Calculated properties

tetragonal BNi2 (space group I4/mcm, tetragonal) was studied in DFT (r2SCAN), where its plasma energy equals 5.1 eV, its root mean square Fermi speed equals 0.38 ×10⁶ m/s, its coupling weighted logarithmic mean phonon energy equals 28 meV, its coupling weighted root mean square phonon energy equals 36 meV, its lambda times mean square phonon energy equals 270 meV² and its phonon energy below which half of lambda lies equals 26 meV.